Q: What does HSE06 on r2SCAN geometries give for an H on metal at interstitial H (charge -1) in a-InGaZnO4 (cooling rate 270 K/ps) (remark: such values missed their lab check, which had only other elements; a learned potential made the glass; some sites aren't minima in HSE06; some sites include a lasting rearrangement of the glass; most sites probably have a lower form)?
A: The absolute ²H quadrupole coupling constant C_Q, averaged over 32 sites is 0.067 MHz, the ²H nuclear quadrupole coupling constant C_Q (absolute value, minimum over 32 sites) is 0.036 MHz, the maximum magnitude of the ²H quadrupolar coupling constant C_Q over 32 sites is 0.096 MHz, the ²H C_Q magnitude std. dev. (1σ, 32 sites) is 0.015 MHz, the size of the quadrupole coupling C_Q of ²H (mean over the 5 sites where it's bonded to 1 Ga) is 0.077 MHz and the size of the quadrupole coupling C_Q of ²H (mean over the 11 sites where it's bonded to 1 In and 1 Zn) is 0.075 MHz.